Computed values

crystal, symmetry, case, measured, method, result
hexagonal SnAgY, "P6_3mc, hexagonal", -, -, r²SCAN, net magnetization 0.0 Bohr magnetons per atom
cubic Pd, "Fm-3m, cubic", -, "density = 12 g/cm³ (at STP), cohesive energy = 3.89 eV per atom (fcc)", r²SCAN, density 11.80 g/cm^3; energy above the convex hull of competing phases 0 meV per atom; cohesive energy (E_coh) 4.10 eV atom⁻¹; electronic density of states at the Fermi level N(EF) 1.38 per eV per atom
tetragonal Ir2USi2, "I4/mmm, tetragonal", (0 0 1) surface plane, -, r²SCAN, surface energy σ 1.8 J/m²
rock-salt RaS, -, -, -, time-dependent r²SCAN, position of the main maximum of −Im(1/ε) in TD-DFT 23.2 eV
Li2Th2Zn15, R-3m, -, -, "r²SCAN, intrinsic part, bands filled at 300 K", r²SCAN intrinsic SHC for a spin current polarized along its flow direction 137 ħ/e S/cm; spin Hall conductivity σSH from the r2SCAN meta-GGA -342 ħ/e S/cm
ThCr2Si2-type Pd2SrSb2, -, -, -, r²SCAN, net magnetization 0.0 Bohr magnetons per atom
perovskite TcCaO3, -, -, -, r²SCAN, elastic shear modulus 91 GPa; modulus of elasticity 236 GPa
monoclinic Zn2Si2AsP3, "C2, monoclinic", -, -, r²SCAN, E_form -0.4 eV atom⁻¹
Pt3AuBi8, R-3, -, -, r²SCAN, bulk modulus 85 GPa
cubic IrNb3, "Pm-3n, cubic", (2 2 1) surface plane, -, r²SCAN, surface energy σ 2.9 J/m²
monoclinic Pd5Te6, "C2/m, monoclinic", -, -, r²SCAN, elastic shear modulus 18 GPa; modulus of elasticity 50 GPa
tetragonal SnBaK2Te4, "I-42m, tetragonal", -, "SnBaK2Te4 (cubic): density = 4.745 g/cm³ (single crystal, calculated from X-ray cell)", r²SCAN, density 4.59 g/cm^3; energy above the convex hull of competing phases 5 meV per atom; cohesive energy (E_coh) 3.17 eV atom⁻¹
monoclinic GaMgAgSe3, "Cm, monoclinic", -, -, G₀W₀@r²SCAN, G0W0 Fermi surface complexity factor for holes 4.5; hole mass mh at the G_0W_0 level (min. over directions) 0.31 m₀; one-shot GW effective mass of holes in the heaviest direction 11.63 m₀; assured Fermi surface complexity factor for holes from G0W0 3.7; assured G0W0 hole DOS effective mass 1.90 m₀
WC-type ZrSe, -, (10-10) surface plane, -, r²SCAN, surface energy σ 1.5 J/m²
Ba2Ni3N2, Aea2, -, -, r²SCAN+DMFT at 600 K with no U on the anions, DMFT optical spectral weight below 0.5 eV relative to band theory 86 %; daylight transmittance of a 10 nm film of the metal from dynamical mean-field theory 57 %; flat-surface solar absorptivity calculated by DMFT 65.4 %; α_DMFT(λ = 5000 nm) 20.5 per μm; reflectivity at 5000 nm (DMFT) 74 %; band gap in the paramagnetic state (DMFT optics) 0.0 eV
monoclinic ZnAg2SiS4, "Pc, monoclinic", (1 0 -2) surface plane, -, r²SCAN, surface energy σ 0.5 J/m²
Ti6TaRh5, Immm, -, -, r²SCAN, bulk modulus 197 GPa
triclinic Pb3Hg8, "P-1, triclinic", -, -, r²SCAN, volume 28 Å³ per atom
chalcopyrite InCuTe2, -, (1 1 0) surface plane, -, r²SCAN+rVV10, surface energy σ 0.5 J/m²
tetragonal ordered Ga0.75Al0.25P, "I-42m, tetragonal", -, -, r²SCAN+rVV10, net magnetization 0.0 Bohr magnetons per atom
tetragonal Mo2ThSi2C, "P4/mmm, tetragonal", (1 0 2) surface plane, -, r²SCAN, surface energy σ 2.0 J/m²
Pd2SeS, P42, -, -, r²SCAN+rVV10, elastic shear modulus 28 GPa; modulus of elasticity 78 GPa
trigonal SnLuSbO6, "P312, trigonal", (2-1-12) surface plane, -, r²SCAN, surface energy σ 1.3 J/m²
orthorhombic Ni5Fe7, "Cmmm, orthorhombic", -, -, r²SCAN, mean imaginary relative permittivity ε″ due to interband transitions in the 800–2500 nm range 28.2; average 700–1350 nm optical absorption per particle volume for a small spherical nanoparticle in water 4.9 μm² per μm³; average 400–700 nm optical absorption per particle volume for a small spherical nanoparticle in water 14.2 μm² per μm³